First-principles data

r²SCAN run on GeSi6C6Sn (Cm), neutral Li interstitial, 42-atom cell, from the pure elements finished: energy of formation = 1.4 eV